A Cl atom (bonded to Al of the surface; Cl-surface Al 2.12 Å) of reacted SiH2Cl2 (split into SiH2 (on O) and 2 × Cl (on Al)) on clean (0001) face of Al<sub>2</sub>O<sub>3</sub> in the alpha phase (areal coverage of 0.73 per square nanometer) was studied in HSE06 ΔSCF on r2SCAN+rVV10 geometries (remark: its lab check passed, but had no case like this; other products may be lower), where its Cl 2p3/2 BE (vs. E<sub>vac</sub> of the adsorbate-free surface, one-point calibration to experiment) equals 203.37 eV.

A Cl atom (in Cl3Hf; bonded to Hf, and to Ru of the surface) of reacted HfCl4 (split into Cl3Hf (on Al and Ru) and Cl (on Al and Ru)) on pristine RuAl(110) (areal coverage of 1.00 per square nanometer) was studied in r2SCAN ΔSCF on r2SCAN+rVV10 geometries (remark: its lab check passed, but had no case like this; other products may be lower), where its Cl 2p3/2 core-electron binding energy (CEBE) from E<sub>F</sub> on a scale anchored to one measured line equals 198.90 eV.

Within r2SCAN ΔSCF on r2SCAN+rVV10 geometries, a surface Cl atom (bonded to 2 Hf; 0.5 Å below the surface's top heavy atom; one of 6 alike) of chlorinated monoclinic HfO2(-111), with 2.3 terminal Cl and 6.9 bridging Cl per nm² (remark: its lab check passed, but had no case like this) is found to have a Cl 2p3/2 ionization potential (IP, relative to vacuum, aligned to one experimental line) of 204.99 eV.

Within RPBE ΔSCF on r2SCAN+rVV10 geometries, a Cl atom (bonded to 3 W of the surface) of reacted SiHCl3 (split into Cl2HSi (on W) and Cl (on W)) on bare W(110) surface (areal coverage of 0.88 per square nanometer) (remark: its lab check passed, but had no case like this; other products may be lower) is found to have a Cl 2p3/2 core-electron binding energy (CEBE) from E<sub>F</sub> on a scale anchored to one measured line of 199.66 eV.

Within PBEsol ΔSCF on r2SCAN+rVV10 geometries, a Cl atom (in Cl3Hf; bonded to Hf; one of 3 alike) of the adsorbed product of the step O-H* + HfCl4 → O-HfCl3* + HCl on low-cristobalite SiO<sub>2</sub> (101) facet carrying trimethylsilyloxy groups at 2.4/nm² and OH at 2.4/nm² (areal coverage of 0.61 per square nanometer) (remark: its lab check passed, but had no case like this; one of several forms of this termination; the product may have lower forms) is found to have a Cl 2p3/2 BE (vs. E<sub>vac</sub> of the adsorbate-free surface, one-point calibration to experiment) of 204.49 eV.

A Cl atom (bonded to Hf, and to Mo of the surface; one of 3 alike) of intact adsorbed HfCl4 on bare Mo(110) (coverage 0.89 per nm²) was studied in PBEsol ΔSCF on r2SCAN+rVV10 geometries (remark: its lab check passed, but had no case like this), where its Cl 2p3/2 core-electron binding energy (CEBE) from E<sub>F</sub> on a scale anchored to one measured line equals 199.09 eV.

A Cl atom (bonded to Si; accepting 2 H bonds from O) of intact adsorbed SiH2Cl2 on a-InGaZnO<sub>4</sub> (6.9 OH/nm²) (areal coverage of 0.86 per square nanometer) was studied in r2SCAN ΔSCF on r2SCAN+rVV10 geometries (remark: its lab check passed, but had no case like this; one small patch, and a learned potential made the glass; the surface is metastable, as it has a lower form; at best metastable, as a reacted form is lower), where its Cl 2p3/2 BE (vs. E<sub>vac</sub> of the adsorbate-free surface, one-point calibration to experiment) equals 203.48 eV.

Within r2SCAN ΔSCF on r2SCAN+rVV10 geometries, a Cl atom (bonded to Si of the surface; Cl-surface Si 2.08 Å) of reacted Cl2 (split into 2 × Cl (on Si)) on Si(100)-(2×1), with one Cl on each dimer atom (coverage 0.85 per nm²) (remark: other products may be lower) is found to have a Cl 2p3/2 BE (vs. E<sub>vac</sub> of the adsorbate-free surface, one-point calibration to experiment) of 204.41 eV.

A Cl atom (in Cl2Ge; bonded to Ge, and to Ru of the surface) of reacted GeCl4 (split into Cl2Ge (on O and Ru) and 2 × Cl (on Ru)) on 0.25 ML O(hcp)/Ru(0001)-(2×2) (areal coverage of 0.99 per square nanometer) was studied in RPBE ΔSCF on r2SCAN+rVV10 geometries (remark: its lab check passed, but had no case like this; other products may be lower), where its Cl 2p3/2 core-electron binding energy (CEBE) from E<sub>F</sub> on a scale anchored to one measured line equals 198.22 eV.

A Cl atom (bonded to W; Cl-W 2.31 Å) of intact adsorbed WCl5 on Ir(111)-(2×2) with 0.25 ML of O in fcc sites (areal coverage of 0.98 per square nanometer) was studied in r2SCAN ΔSCF on r2SCAN+rVV10 geometries (remark: its lab check passed, but had no case like this; a bond of the surface opens), where its Cl 2p3/2 core-electron binding energy (CEBE) from E<sub>F</sub> on a scale anchored to one measured line equals 197.79 eV.

Within r2SCAN ΔSCF on r2SCAN+rVV10 geometries, a Cl atom (in Cl3MoO; bonded to Mo, and to Cu of the surface) of reacted MoOCl4 (split into Cl3MoO (on Cu) and Cl (on Cu)) on bare Cu(111) surface (areal coverage of 1.14 per square nanometer) (remark: its lab check passed, but had no case like this; other products may be lower) is found to have a Cl 2p3/2 core-electron binding energy (CEBE) from E<sub>F</sub> on a scale anchored to one measured line of 198.32 eV.

Within PBEsol ΔSCF on r2SCAN+rVV10 geometries, a Cl atom (in ClMoO2; bonded to Mo, and to Al of the surface) of reacted MoO2Cl2 (split into ClMoO2 (on Al and N) and Cl (on Al)) on pristine AlN(10-10) (areal coverage of 1.08 per square nanometer) (remark: its lab check passed, but had no case like this; other products may be lower) is found to have a Cl 2p3/2 BE (vs. E<sub>vac</sub> of the adsorbate-free surface, one-point calibration to experiment) of 203.68 eV.

Within RPBE ΔSCF on r2SCAN+rVV10 geometries, a Cl atom (bonded to 3 Rh of the surface; one of 4 alike) of reacted GeCl4 (split into Ge (on Rh) and 4 × Cl (on Rh)) on bare Rh(111) (coverage 1.01 per nm²) (remark: its lab check passed, but had no case like this; other products may be lower) is found to have a Cl 2p3/2 core-electron binding energy (CEBE) from E<sub>F</sub> on a scale anchored to one measured line of 198.67 eV.